Sc10In3Sb3 (scandium indium antimonide) (#189) | PBEsol | lattice constant a: 8.342 Å | lattice constant c: 5.992 Å
Hg3SeTe2 (Imm2), Zn substituting for Hg (next to 2 Se and 2 Te), 1 in 15 | r²SCAN | lattice constant a: 4.532 Å | lattice constant b: 13.63 Å | lattice constant c: 6.390 Å | mean distance from the doped site to its 4 nearest neighbours: 2.588 Å | change in volume per atom: -1.591 %